{"compound": "monoclinic hafnia", "system": "pair made of F at the O position and Nb at the Hf position (F_O–Nb_Hf), charge 0, spin 1, on the O site with 3 Hf at a mean 2.08 Å, about C1 symmetry, nucleus: Hf with 7 O at 2.04 to 2.26 Å, 3.33 Å from the atom with the most spin", "method": "HSE", "remark": "hardly checked against measurements for such a metal; the isotropic part lacks core polarization", "A_iso(¹⁷⁷Hf) [MHz]": 3.53, "axial part (A∥ − A_iso)/2 of the ¹⁷⁷Hf hyperfine tensor [MHz]": -0.10}